Calculated properties

* AlN, Hf on the Al site paired with Sc on the Al site, lowest-energy configuration for each charge state: DD-r2SCAN (remark: not checked against measurements) trace of the relaxation volume tensor for q = -1, E_F at the VBM 17.2 Å3, charge-state -1 relaxation volume, Fermi level pinned to the conduction band edge 10.2 Å3, dΔE_f/dε for (001) in-plane biaxial strain (positive in tension), q = -1, ε_F = 0 at the VBM -614 meV/%, rate of change of the formation energy with uniaxial-stress tensile strain along [100], q = -1, Fermi energy at the valence band edge, lowest value over orientations -220 meV/%, upper limit over orientations of the formation energy vs. tensile strain slope, uniaxial stress along [100], charge -1, Fermi energy at the valence band edge -218 meV/%